Within PBEsol, Sn4Si7C (Pm) ((010)-plane biaxial strain: -1%) is found to have a volume of 22 Å³/atom. Within HSE06, CuCPS (Cm) is found to have a theoretical band gap of 0.4 eV. Within optB88-vdW, NbSi (Amm2) (remark: doubtful: it includes the strain energy of another functional's geometry) is found to have an energy relative to the Cmmm structure of -18.23 meV/atom. Within r2SCAN+D3(BJ), GaAl6NAs6 (Cm) (remark: doubtful: it includes the strain energy of another functional's geometry) is found to have a formation energy of -0.6 eV/atom. Au3Cu (Imm2) was studied in HSE12s (remark: doubtful: it includes the strain energy of another functional's geometry), where its energy relative to the Pmmn structure equals 30.17 meV/atom. rutile NiF2 (P4_2/mnm) was studied in MS-B86bl (remark: not the ground state), where its hole mass (harmonic mean over directions) equals 1.877 m_e and its largest spin moment on one atom equals 1.773 μB. Experiment gives it an ordered moment of 2 μB (rutile, for Ni). Within HSE06+BSE, Li2TlAsS4 (I-42m) ((100)-plane biaxial strain: +1.5%) is found to have a binding energy of the lowest direct exciton of 0.372 eV. Within rev-vdW-DF2, SiH4 (C2/c) (remark: doubtful: two programs disagree under rev-vdW-DF2) is found to have a volume of 13 Å³/atom. Within PBEsol, NiMoF6 (R-3) is found to have a lowest optical phonon at the zone centre (negative if imaginary) of 119.1 cm⁻¹. TaNb2W4Mo (R-3m) was studied in MACE-MPA-0 (machine-learned potential), where its volume equals 17 Å³/atom. Within mBEEF, GeSc2Se2Te2 (R-3m) is found to have a formation energy of -0.6 eV/atom. RhAg2Cu2Al5 (Cm) was studied in PBEsol+DMFT, where its largest lasting moment of a d shell in the paramagnet equals 0.000 μB, its largest instantaneous moment of a d shell equals 1.074 μB and its mass enhancement of the quasiparticles equals 1.012.